Simulation summary

According to r²SCAN, MgTi₂V (P4/mmm, tetragonal) has an interband ε2 (3 eV) of 17 and an interband ε2 (5 eV) of 5.7.